First-principles data

r2SCAN+rVV10 run on α-cristobalite SiO₂(101) with a single-silanol density of 4.9 nm⁻², gain peak (mostly the O-H stretch of hydrogen-bonded OH bonded to Si; the lower in wavenumber of 2 such) in the infrared difference spectrum (after less before, reacting groups only, field normal to the surface, 20 cm-1 line width) of the step O-Hf(C5H5)(NMe2)2* → O-HfH(C5H5)(NMe2)* + MeN=CH2 (earlier: HfCp(NMe2)3 binds at O-H and loses NMe2 as HNMe2), in-plane cell area of 1.6 nm² (remark: such values missed their lab check in r2SCAN+rVV10; the product may have lower forms) finished: harmonic wavenumber = 3459 cm-1